Simulation summary

crystal  space group  theory  result
GaInPt  F-43m  PBE  density of states within about 0.2 eV of the Fermi energy 0.410 states/eV per atom; average v<sub>F</sub> 10.19 10⁵ m/s
Sc<sub>2</sub>O<sub>3</sub> (scandium(III) oxide)  Pna2<sub>1</sub>  r2SCAN  directionally averaged hole effective mass (harmonic mean) 2.489 m_e
ZrZnBr<sub>6</sub>  R-3  PBEsol  ρ 4.848 g/cc; average nearest-neighbor distance 2.606 Å; length of lattice vector a 6.517 Å; lattice constant c 17.77 Å; avg. NN distance at the Zr site (6 neighbors) 2.618 Å
ZnCuSTe  R3m  MACE-MPA-0 (machine-learned potential)  lowest zone-centre optic mode frequency (negative when imaginary) 52.23 1/cm